Computed values

Q³ α-cristobalite SiO$_{2}$(101) surface (4.9 SiOH nm⁻²), band of the Si-O stretch of OH bonded to Si (mixed with the motion of the slab's own bonds; the lower in wavenumber of 2 such; 2 modes per cell) at the reacting site after the step O-SiMe3* + SiCl4 → O-SiCl3* + SiMe3Cl (earlier: SiMe3(NMe2) binds at O-H and loses NMe2 as HNMe2), cell area 1.6 nm² by r²SCAN+rVV10 (remark: not checked against measurements; the product may have lower forms) -> IR intensity per cell with the field normal to the surface 62 km/mol
otherwise H-terminated Si(110), band of the Si-H stretch of SiH2 bonded to Cl and Ge (the lower in wavenumber of 2 such; one mode per cell) at the reacting site after the step SiH2Cl2(g) → SiH2Cl* + Cl* (at two bonded surface atoms (bare Si and bare Ge)), cell area 1.3 nm² by rev-vdW-DF2 (remark: not checked against measurements; the product may have lower forms) -> IR intensity per cell with the field normal to the surface 9.4 km/mol
(0001) surface of β-Si$_{3}$N$_{4}$ bearing 6.0 NH$_{2}$ and 6.0 NH per square nanometer, band of the skeletal bend at CH bonded to two C and Hf (mixed with the bend of CH bonded to two C and Hf; 2 modes per cell) at the reacting site after the step N-H* + Hf(MeCp)2Me(OMe) → N-Hf(MeCp)2(OMe)* + CH4, cell area 1.5 nm² by DFT-PBEsol (remark: not checked against measurements; the product may have lower forms; rough, from few k-points) -> absolute IR intensity A per cell (E ∥ surface, both directions summed) 97 km/mol
amorphous InGaZnO$_{4}$ with a surface OH density of 6.9 nm⁻², band of the bend of OH bonded to Ga and In (the highest in wavenumber of 4 such; one mode per cell) at the reacting site before the step O-H* + MoO2Cl2 → O-MoO2Cl* + HCl, cell area 1.2 nm² by DFT-PBEsol (remark: not checked against measurements; one small patch, and a learned potential made the glass; rough, from few k-points) -> absolute IR intensity A per cell (E ∥ surface, both directions summed) 130 km/mol